DFT results

Formula; Case; Functional; Remark; Reactive adsorption energy from the gas (negative if exothermic) [eV]
ZrCl4 on F-terminated wurtzite ZnO(10-10), 11.9 F per nm²; coverage 0.75 per nm², reacted: split into ZrF2Cl3 (with F2 from the surface, on O and Zn) and Cl (on Zn), 1 Zr-Cl bond opened; ωB97M-V//r2SCAN+rVV10; "not checked against measurements; the surface is metastable, as it has a lower form; other products may be lower"; -2.84
MeNH2 adsorbed on hydroxylated anatase TiO2(001), with 4.7 terminal OH per nm²; coverage 0.78 per nm², reacted: CH6N (with H from the surface, unbound); rev-vdW-DF2//r2SCAN+rVV10; "not checked against measurements; the real surface's reconstruction is left out; other products may be lower"; -1.15
acetic acid adsorbed on hydroxylated monoclinic HfO2(-111), with 2.3 terminal OH, 2.3 bridging OH and 2.3 H2O per nm²; coverage 0.76 per nm², reacted: split into C2H3O2 (on Hf) and H (on O), 1 O-H bond opened; r2SCAN+rVV10; "not checked against measurements; other products may be lower"; -1.80
F2/Si0.5Ge0.5(100)-p(2×2), bare surface, buckled dimers; coverage 0.82 per nm², reacted: split into 2 × F (on Si), 1 F-F bond opened; rev-vdW-DF2//r2SCAN+rVV10; "the same calculation in r2SCAN+rVV10 missed its lab check; one random arrangement of the alloy"; -8.65